Calculated properties

DFT-LDA predicts that B2 RuSc in Pm-3m has a D(E) averaged from about 0.2 eV below to about 0.2 eV above EF of 0.852 states/eV per atom and an avg. Fermi velocity vF of 5.516 10⁵ m/s. GGA-PBEsol predicts that ZrPtGe2 in Pmn21 (+3.6% biaxial strain in the (010) plane) has a D(E) averaged from about 0.2 eV below to about 0.2 eV above EF of 0.412 states/eV per atom, a ΔE vs. the undeformed cell of 25.61 meV atom⁻¹ and an average of the two in-plane principal stresses (tension taken as positive) of 6.468 GPa. r²SCAN predicts that trigonal TaVCN in P3m1 has a D(E) averaged from about 0.2 eV below to about 0.2 eV above EF of 0.650 states/eV per atom and an avg. Fermi velocity vF of 2.925 10⁵ m/s. SCAN predicts that rhombohedral NiRuGe4 in R-3m has a D(E) averaged from about 0.2 eV below to about 0.2 eV above EF of 0.448 states/eV per atom. GGA-PBE gives monoclinic Sn2NiCuAg4 in Pm ((001) plane strained biaxially by -3.6%, remaining dimensions unchanged) a D(E) averaged from about 0.2 eV below to about 0.2 eV above EF of 0.371 states/eV per atom, a ΔE vs. the undeformed cell of 32.70 meV atom⁻¹ and an average of the two in-plane principal stresses (tension taken as positive) of -9.044 GPa. r2SCAN+SOC predicts that tetragonal Bi2ZrZn4As2 in P4/mmm has a D(E) averaged from about 0.2 eV below to about 0.2 eV above EF of 0.323 states/eV per atom. DFT-LDA gives tetragonal RuCoGeSi in P4mm (-1% (110) biaxial strain) a D(E) averaged from about 0.2 eV below to about 0.2 eV above EF of 0.695 states/eV per atom, an avg. Fermi velocity vF of 2.422 10⁵ m/s, a ΔE vs. the undeformed cell of 3.640 meV atom⁻¹ and an average of the two in-plane principal stresses (tension taken as positive) of -4.914 GPa. MS2 gives Ag3Cu2NiSn2 in Pmm2 (-1.5% biaxial strain in the (010) plane) a D(E) averaged from about 0.2 eV below to about 0.2 eV above EF of 0.345 states/eV per atom. GGA-PBE gives trigonal Hg2AsBr in P3m1 a D(E) averaged from about 0.2 eV below to about 0.2 eV above EF of 0.305 states/eV per atom and an avg. Fermi velocity vF of 6.251 10⁵ m/s. GGA-PBEsol gives orthorhombic Ta3Hf in Cmmm (uniaxial strain ε = -3% along [001]) a D(E) averaged from about 0.2 eV below to about 0.2 eV above EF of 1.485 states/eV per atom, a ΔE vs. the undeformed cell of 7.806 meV atom⁻¹ and a uniaxial stress (tension positive) of -4.588 GPa. DFT-LDA predicts that orthorhombic MoNbB4 in Pmmm has a D(E) averaged from about 0.2 eV below to about 0.2 eV above EF of 0.398 states/eV per atom. GGA-PBE predicts that a sheet of Y2C2IBr (+1.5% in-plane uniaxial strain perpendicular to the shortest lattice vector) (remark: doubtful: the k-mesh, or the interpolation on it, may be too coarse) has a D(E) averaged from about 0.2 eV below to about 0.2 eV above EF of 0.320 states/eV per atom. PBE+D3(BJ) predicts that monoclinic NbFeTe3 in P2_1/m (without spin polarization) has a D(E) averaged from about 0.2 eV below to about 0.2 eV above EF of 0.897 states/eV per atom and an E − EFM (reference started ferromagnetic) of 265.5 meV per Fe atom. GGA-PBEsol gives monoclinic AgW3 in P2/m (uniaxial strain ε = -1% along [010]) a D(E) averaged from about 0.2 eV below to about 0.2 eV above EF of 0.648 states/eV per atom. GGA-PBE predicts that tetragonal MgCd2N2 in I4/mmm has a D(E) averaged from about 0.2 eV below to about 0.2 eV above EF of 0.260 states/eV per atom. GGA-PBE predicts that hcp thulium in P6_3/mmc (+3% (0001) biaxial strain) (remark: doubtful: the result may have an error that comes from the set-up or the analysis) has a D(E) averaged from about 0.2 eV below to about 0.2 eV above EF of 11.01 states/eV per atom, an avg. Fermi velocity vF of 0.338 10⁵ m/s and an electron spin polarization in an energy window around EF of -91.33 %.